When the complex formed by a B substitutional and a Fe interstitial in diamond cubic Si (space group #227) (in its lowest form at each charge) is calculated with HSE06, the lowest principal value of the elastic dipole (positive if it expands the crystal) (charge +1, Fermi level at the valence band top) is -8.2 eV, the middle principal value of the elastic dipole (positive if it expands the crystal) (charge +1, Fermi level at the valence band top) is -4.7 eV and the highest principal value of the elastic dipole (positive if it expands the crystal) (charge +1, Fermi level at the valence band top) is -4.5 eV.

We ran HSE06 on the complex formed by a F interstitial and a H interstitial in α-quartz SiO2 (space group #154) (in its lowest form at each charge) (remark: the pair may not be bound; not checked against measurements) and found that its lowest principal value of the elastic dipole (positive if it expands the crystal) (charge -2, Fermi level at the valence band top) is 0.5 eV, its middle principal value of the elastic dipole (positive if it expands the crystal) (charge -2, Fermi level at the valence band top) is 2.0 eV and its highest principal value of the elastic dipole (positive if it expands the crystal) (charge -2, Fermi level at the valence band top) is 12.2 eV.

When the complex formed by O substituting for C and P substituting for C in 4H-SiC (in its lowest form at each charge) is calculated with HSE06 (remark: the pair may not be bound; not checked against measurements), the lowest principal value of the elastic dipole (positive if it expands the crystal) (charge +3, Fermi level at the valence band top) is 4.1 eV, the middle principal value of the elastic dipole (positive if it expands the crystal) (charge +3, Fermi level at the valence band top) is 19.9 eV and the highest principal value of the elastic dipole (positive if it expands the crystal) (charge +3, Fermi level at the valence band top) is 25.4 eV.

When the complex formed by F substituting for O and Mg substituting for Ga in monoclinic Ga2O3 (in its lowest form at each charge) is calculated with HSEsol (remark: the supercell may bias an open shell's anisotropy; not checked against measurements), the lowest principal value of the elastic dipole (positive if it expands the crystal) (charge +1, Fermi level at the valence band top) is 3.1 eV, the middle principal value of the elastic dipole (positive if it expands the crystal) (charge +1, Fermi level at the valence band top) is 6.2 eV and the highest principal value of the elastic dipole (positive if it expands the crystal) (charge +1, Fermi level at the valence band top) is 7.4 eV.

We ran r²SCAN on N on O's site in α-Al2O3 (space group R-3c) (in its lowest form at each charge) (remark: the spin is unsure; not checked against measurements) and found that its lowest principal value of the elastic dipole (positive if it expands the crystal) (charge +1, Fermi level at the valence band top) is -0.3 eV, its middle principal value of the elastic dipole (positive if it expands the crystal) (charge +1, Fermi level at the valence band top) is 6.6 eV and its highest principal value of the elastic dipole (positive if it expands the crystal) (charge +1, Fermi level at the valence band top) is 12.0 eV.

When the complex formed by B substituting for Ga and Li substituting for Ga in alpha-GaN (in its lowest form at each charge) is calculated with HSE06 (remark: not checked against measurements), the lowest principal value of the elastic dipole (positive if it expands the crystal) (charge -1, Fermi level at the valence band top) is -15.3 eV, the middle principal value of the elastic dipole (positive if it expands the crystal) (charge -1, Fermi level at the valence band top) is -12.7 eV and the highest principal value of the elastic dipole (positive if it expands the crystal) (charge -1, Fermi level at the valence band top) is -11.0 eV.

When a H interstitial in zincblende GaP (space group #216) (in its lowest form at each charge) is calculated with DD-r²SCAN (remark: not checked against measurements), the lowest principal value of the elastic dipole (positive if it expands the crystal) (charge +1, Fermi level at the valence band top) is 4.9 eV, the middle principal value of the elastic dipole (positive if it expands the crystal) (charge +1, Fermi level at the valence band top) is 4.9 eV and the highest principal value of the elastic dipole (positive if it expands the crystal) (charge +1, Fermi level at the valence band top) is 9.7 eV.

We ran HSE06 on Au substituting for Hf in m-HfO2 (in its lowest form at each charge) (remark: not checked against measurements) and found that its lowest principal value of the elastic dipole (positive if it expands the crystal) (charge +1, Fermi level at the valence band top) is -9.8 eV, its middle principal value of the elastic dipole (positive if it expands the crystal) (charge +1, Fermi level at the valence band top) is 0.7 eV and its highest principal value of the elastic dipole (positive if it expands the crystal) (charge +1, Fermi level at the valence band top) is 8.2 eV.

We ran DD-r²SCAN on the complex formed by Si substituting for Ga and interstitial O in InGaZnO4 (space group #10) (with its cations ordered, in its lowest form at each charge) (remark: not checked against measurements) and found that its lowest principal value of the elastic dipole (positive if it expands the crystal) (charge -1, Fermi level at the valence band top) is -4.0 eV, its middle principal value of the elastic dipole (positive if it expands the crystal) (charge -1, Fermi level at the valence band top) is 5.4 eV and its highest principal value of the elastic dipole (positive if it expands the crystal) (charge -1, Fermi level at the valence band top) is 11.0 eV.

We ran DD-r²SCAN on Hf substituting for In in bixbyite In2O3 (in its lowest form at each charge) (remark: not checked against measurements) and found that its lowest principal value of the elastic dipole (positive if it expands the crystal) (charge +1, Fermi level at the valence band top) is -1.3 eV, its middle principal value of the elastic dipole (positive if it expands the crystal) (charge +1, Fermi level at the valence band top) is -1.0 eV and its highest principal value of the elastic dipole (positive if it expands the crystal) (charge +1, Fermi level at the valence band top) is -0.6 eV.

When the complex formed by In substituting for Al and the Al vacancy in w-AlN (in the lowest form on its migration path) is calculated with HSE06 (remark: a rival form or path lies close; not checked against measurements), the lowest principal value of the elastic dipole (positive if it expands the crystal) (charge -3, Fermi level at the valence band top) is -5.2 eV, the middle principal value of the elastic dipole (positive if it expands the crystal) (charge -3, Fermi level at the valence band top) is 34.2 eV and the highest principal value of the elastic dipole (positive if it expands the crystal) (charge -3, Fermi level at the valence band top) is 34.2 eV.

We ran r²SCAN on Cl on O's site next to F on O's site in monoclinic ZrO2 (space group P21/c) (in its lowest form at each charge) (remark: not checked against measurements) and found that its lowest principal value of the elastic dipole (positive if it expands the crystal) (charge +2, Fermi level at the valence band top) is -2.6 eV, its middle principal value of the elastic dipole (positive if it expands the crystal) (charge +2, Fermi level at the valence band top) is 6.2 eV and its highest principal value of the elastic dipole (positive if it expands the crystal) (charge +2, Fermi level at the valence band top) is 20.9 eV.